Calculations on In2Te [Cmcm] (+2% biaxial strain in the (100) plane) with HISS+SOC yield a theoretical band gap of 0.00 eV.
With HSE06, we obtain for CuPt$_{4}$ [I4/m, No. 87] a volume of 14.6 Å³/atom.
Calculations on BaRh2Sn [R-3m] with SCAN+rVV10 yield a theoretical band gap of 0.00 eV.
With SevenNet-l3i5 (machine-learned potential), we obtain for sodium hafnate [C2/c, No. 15] a lowest optical phonon at the zone centre (negative if imaginary) of 90.03 cm⁻¹.
With PBEsol, we obtain for CsTl$_{2}$InBr$_{4}$ [P2/m, No. 10] (on the lattice of RbTl2InBr4) (remark: without LO-TO splitting) a highest zone-center phonon of 108 cm-1.
Calculations on CaPt$_{2}$SiGe [I4mm, No. 107] with SevenNet-l3i5 (machine-learned potential) yield an elastic constant C44 of 26.37 GPa, a Poisson's ratio (Hill average) of 0.434, a longitudinal speed of sound in a polycrystal of 3.443 km/s, a transverse speed of sound in a polycrystal of 1.174 km/s and an elastic Debye temperature of 150.1 K.
Calculations on Ga3AlPAs3 [Pmm2] (+1.5% biaxial strain in the (001) plane) with PBEsol yield a volume of 22.4 Å³/atom.
With PET-OMat-S (machine-learned potential), we obtain for Ti$_{2}$Ni$_{2}$Cu$_{2}$InAl [P-4m2, No. 115] a lowest optical phonon at the zone centre (negative if imaginary) of 61.53 cm⁻¹.